## InP(100)-(2×2), ending in P dimers with one H each, etch step *PH + HF(g) → F (on 2 In) + *PH-H (HF splitting its H-F bond), 1.39 nm² cell
r2SCAN+rVV10 results
r(P-H) at the TS, bond formed: 1.87 Å
r(F-H) at the TS, bond broken: 1.03 Å
lower bound on the imaginary frequency of the first-order saddle point: 42 1/cm